According to TASK, an O vacancy near the interface of amorphous ZrO2 on amorphous Al2O3 (0.0 Å into the amorphous Al2O3 from interface 1, at a site bonded to 2 Al + 1 Zr) (remark: one site in one model; shallow levels aren't counted; a lower structure may be missing) has a stable charge state q at EF = EV (amorphous ZrO2) of 2 e and a stable charge state with the Fermi level at the conduction band minimum of a-ZrO2 of 0.00 e.